With PBEsol, we obtain for LuVGe4 (F222) (on the lattice of ScVGe4) a mean nearest-neighbor separation of 2.628 Å and an average Lu-site bond length (10 nearest neighbors) of 2.787 Å.

Calculations on Hf2Zr2CN3 (P-6m2) (on the lattice of Hf2Mo2CN3) with PBEsol yield a mean nearest-neighbor separation of 2.201 Å and an average Zr-site bond length (6 nearest neighbors) of 2.259 Å.

Calculations on ordered CuCrP0.5As0.5 (P4mm) (+5.4% shear strain between [110] and [001]) with PBEsol yield a mean nearest-neighbor separation of 2.367 Å, a smallest first-neighbour distance of copper of 2.391 Å and a d_max from Cu to its first coordination shell of 3.007 Å.

Calculations on a two-dimensional (2D) nanosheet of VNbS4 with PBE yield a mean nearest-neighbor separation of 2.407 Å, a thickness t measured between outermost atomic centres of 3.100 Å, a lattice constant a of 3.279 Å, a b of 5.663 Å and an average V-site bond length (6 nearest neighbors) of 2.398 Å.

Calculations on GdYO2 (R3m) (+2% biaxial strain in the (0001) plane, other dimensions held) with PBE yield a mean nearest-neighbor separation of 2.310 Å, a smallest first-neighbour distance of gadolinium of 2.368 Å and a d_max from Gd to its first coordination shell of 2.400 Å.

With PBE+D3(BJ), we obtain for PdPbBi (I4mm) (+1.5% biaxial strain in the (001) plane, other dimensions held) a mean nearest-neighbor separation of 2.963 Å, a smallest first-neighbour distance of bismuth of 2.929 Å and a d_max from Bi to its first coordination shell of 2.929 Å.

Calculations on LaGa2 (P6/mmm) (on the lattice of LaCu2) with PBEsol yield a mean nearest-neighbor separation of 2.674 Å and an average Ga-site bond length (3 nearest neighbors) of 2.465 Å.

With PBEsol, we obtain for RbNdTe2 (R-3m) (on the lattice of KNdTe2) a mean nearest-neighbor separation of 3.219 Å and an average Rb-site bond length (6 nearest neighbors) of 3.530 Å.

Calculations on Pd3Zn3SnGe (Pm) (+3.6% biaxial strain in the (001) plane, other dimensions held) with PBEsol yield a mean nearest-neighbor separation of 2.696 Å, a smallest first-neighbour distance of germanium of 2.699 Å and a d_max from Ge to its first coordination shell of 3.043 Å.

Calculations on ordered Mg0.5Cd0.5Te (P3m1) (+1.5% biaxial strain in the (0001) plane, other dimensions held) with PBEsol yield a mean nearest-neighbor separation of 2.823 Å, a smallest first-neighbour distance of magnesium of 2.818 Å and a d_max from Mg to its first coordination shell of 2.820 Å.

With LDA, we obtain for CdZn5O6 (Cm) (+2.4% biaxial strain in the (100) plane, other dimensions held) a mean nearest-neighbor separation of 1.987 Å, a smallest first-neighbour distance of oxygen of 1.940 Å and a d_max from O to its first coordination shell of 2.181 Å.

Calculations on chair graphane (CH) (+4.5% shear strain between [11-20] and [1-100]) with PBE+D3(BJ) yield a mean nearest-neighbor separation of 1.109 Å, a smallest first-neighbour distance of carbon of 1.109 Å and a d_max from C to its first coordination shell of 1.109 Å.

With PBE, we obtain for GdPt2AgZn2 (Imm2) (+2.4% biaxial strain in the (001) plane, other dimensions held) a mean nearest-neighbor separation of 2.739 Å, a smallest first-neighbour distance of zinc of 2.639 Å and a d_max from Zn to its first coordination shell of 3.323 Å.

With r²SCAN, we obtain for ordered W0.5Mo0.5PAs (Cm) (+2% biaxial strain in the (100) plane, other dimensions held) a mean nearest-neighbor separation of 2.380 Å, a smallest first-neighbour distance of arsenic of 2.308 Å and a d_max from As to its first coordination shell of 2.653 Å.

With PBEsol, we obtain for TiMo2NbO8 (Immm) (on the lattice of TiV2NbO8) a mean nearest-neighbor separation of 1.928 Å and an average Mo-site bond length (6 nearest neighbors) of 1.987 Å.

With PBEsol, we obtain for Mo3TlTe3 (P63/m) (+1.5% uniaxial strain along [11-20], other dimensions held) a mean nearest-neighbor separation of 2.835 Å, a smallest first-neighbour distance of molybdenum of 2.639 Å and a d_max from Mo to its first coordination shell of 2.849 Å.

Calculations on CuVOTe (P4/nmm) (+1% biaxial strain in the (001) plane, other dimensions held) with PBEsol yield a mean nearest-neighbor separation of 2.317 Å, a smallest first-neighbour distance of tellurium of 2.653 Å and a d_max from Te to its first coordination shell of 2.653 Å.

With PBE, we obtain for Fe3Ni4Hg (Pmmm) (+1.6% biaxial strain in the (001) plane, other dimensions held) a mean nearest-neighbor separation of 2.532 Å, a smallest first-neighbour distance of iron of 2.477 Å and a d_max from Fe to its first coordination shell of 2.776 Å.

Calculations on BiGaO3 (R-3) (on the lattice of BiInO3) with PBEsol yield a mean nearest-neighbor separation of 2.173 Å and an average Ga-site bond length (6 nearest neighbors) of 2.126 Å.

Calculations on Pd3Sn (Pmmn) (on the lattice of Ag3Sn) with PBEsol yield a mean nearest-neighbor separation of 2.884 Å and an average Pd-site bond length (12 nearest neighbors) of 2.953 Å.

Calculations on BaBiO3 (P21/c) (on the lattice of SrBiO3) with r²SCAN yield a mean nearest-neighbor separation of 2.216 Å and an average Ba-site bond length (8 nearest neighbors) of 2.841 Å.

With PBE+D3(BJ), we obtain for Bi2Sb2P3I3 (Cm) (+1% biaxial strain in the (001) plane, other dimensions held) a mean nearest-neighbor separation of 2.720 Å, a smallest first-neighbour distance of bismuth of 2.653 Å and a d_max from Bi to its first coordination shell of 2.674 Å.

Calculations on ferberite (FeWO4) (P2/c) (+0.75% shear strain between [100] and [010]) with PBEsol yield a mean nearest-neighbor separation of 1.895 Å, a smallest first-neighbour distance of iron of 2.037 Å and a d_max from Fe to its first coordination shell of 2.071 Å.

Calculations on rock-salt CaSe (Fm-3m) (+1.12% shear strain between [001] and [110]) with PBEsol yield a mean nearest-neighbor separation of 2.938 Å, a smallest first-neighbour distance of calcium of 2.938 Å and a d_max from Ca to its first coordination shell of 2.938 Å.